Calculated properties

crystal  space group  case  theory  remark  result
ScNi2Ga  Fm-3m  (111) top surface, current along [10-1], single crystal with fully diffuse surfaces  r²SCAN + a Boltzmann size-effect model  not checked against measurements; its bulk resistivity comes from a calculation that missed its lab check  square-wire resistivity at 295 K (5 nm wide) 42.5 μΩ cm; square-wire resistivity at 295 K (10 nm wide) 31.6 μΩ cm; square-wire resistivity at 295 K (20 nm wide) 26.4 μΩ cm
Si(001)-2x1:H  -  reaction GaCl3(g) + H* → GaCl2* + HCl(g) (exchange with a surface group; the two bonds swap partners) at a surface Si atom, in-plane supercell area 2.36 nm²  transition-state theory on RPBE//r²SCAN+rVV10  not checked against measurements  log10 of the rate of crossing the barrier in s⁻¹ (from the gas at 1 Torr, per free site, 400 °C) -8.3; log10 of the rate of crossing the barrier in s⁻¹ (from the gas at 1 Torr, per free site, 600 °C) -5.8; log10 of the rate of crossing the barrier in s⁻¹ (from the gas at 1 Torr, per free site, 800 °C) -4.2; log10 of the rate of crossing the barrier in s⁻¹ (from the gas at 1 Torr, per free site, 1000 °C) -3.1
reaction Ge(GeH3)F2-GeH3 + H2O (Ge-Ge cleavage, aqueous, Ge cluster model)  -  pure water, 3 explicit water molecules added, direct reaction, no adduct formed  ωB97M-V/C-PCM//B3LYP-D4  this method missed its lab check  Gibbs energy of the reactant complex relative to the separated reactants (25 °C) 33.1 kJ/mol; Gibbs energy of the first transition state relative to the separated reactants (Ge-O forms, Ge-Ge breaks and H transfer, 25 °C) 152.3 kJ/mol; Gibbs energy of the intermediate relative to the separated reactants (with the bond broken and a new group on the center, 25 °C) 144.4 kJ/mol; Gibbs energy of the product complex relative to the separated reactants (25 °C) 16.7 kJ/mol
initial complex formed by GaF3 and SiH2Cl2 en route to Ga(SiHCl2)F2 and HF via gas-phase silylation  -  2S+1 = 1  ωB97X-D3(BJ)  -  H-F distance (bond that the reaction forms) 2.58 Å; H-F Mayer bond order (bond that the reaction forms) 0.00